{"formula": "Zr4Zn2O", "sg": "C2/m, No. 12", "case": "(20-1) surface", "xc": "r2SCAN", "surface energy [J m⁻²]": 1.6}
{"formula": "Cu2Au5", "sg": "I4/mmm, No. 139", "case": "(107) surface", "xc": "r2SCAN", "surface energy [J m⁻²]": 1.0}
{"formula": "Sc3Fe7B2", "sg": "R-3m, No. 166", "case": "(0001) surface", "xc": "r2SCAN", "surface energy [J m⁻²]": 2.4}
{"formula": "HfNb6Mo2", "sg": "C2/m, No. 12", "case": "(20-1) surface", "xc": "r2SCAN", "surface energy [J m⁻²]": 2.4}
{"formula": "In3CrF6", "sg": "Pnnm, No. 58", "case": "(100) surface", "xc": "r²SCAN+U", "remark": "perhaps lowered by a distortion", "surface energy [J m⁻²]": 0.2}
{"formula": "La2CuSn6", "sg": "Amm2, No. 38", "case": "(001) surface", "xc": "r2SCAN", "surface energy [J m⁻²]": 0.8}
{"formula": "Pt2SnSb3", "sg": "Pm, No. 6", "case": "(101) surface", "xc": "r2SCAN", "surface energy [J m⁻²]": 1.0}
{"formula": "Fe8Al", "sg": "I4/mmm, No. 139", "case": "(211) surface", "xc": "r2SCAN", "surface energy [J m⁻²]": 2.5}
{"formula": "Hf2CoCuSn2", "sg": "P3m1, No. 156", "case": "(10-12) surface, non-spin-polarized", "xc": "r2SCAN", "surface energy [J m⁻²]": 1.7}
{"formula": "Hf3SnO8", "sg": "P2", "case": "(10-1) surface", "xc": "r2SCAN", "surface energy [J m⁻²]": 2.2}
{"formula": "pentlandite nonacobalt octasulfide", "case": "(111) surface", "xc": "r2SCAN", "surface energy [J m⁻²]": 1.0}
{"formula": "Hg3Se2F2", "sg": "I213", "case": "(110) surface", "xc": "r²SCAN+rVV10", "surface energy [J m⁻²]": 0.4}
{"formula": "BiCu3S4", "sg": "Pmn2_1, No. 31", "case": "(230) surface", "xc": "r2SCAN", "surface energy [J m⁻²]": 0.3}
{"formula": "quadruple perovskite CaMn3V4O12", "case": "(211) surface", "xc": "r2SCAN", "surface energy [J m⁻²]": 1.3}
{"formula": "AgBi5Nb4O18", "sg": "Cm, No. 8", "case": "(15-1) surface", "xc": "r²SCAN+rVV10", "surface energy [J m⁻²]": 1.1}
{"formula": "KAgNi2F6", "sg": "P4/mmm, No. 123", "case": "(201) surface", "xc": "r²SCAN+U", "surface energy [J m⁻²]": 0.7}